{"compound": "ordered Hg0.25Cd0.75Se0.5Te0.5", "space_group": "R3m, No. 160", "system": "under biaxial strain of -1% in the (10-10) plane", "method": "r²SCANh", "calculated smallest direct gap [eV]": 0.697}
{"compound": "ordered Cd0.5Mg0.5S0.5Te0.5", "space_group": "I-4m2, No. 119", "method": "AM05", "density of states within about 0.2 eV of the Fermi level [states/eV per atom]": 0.111}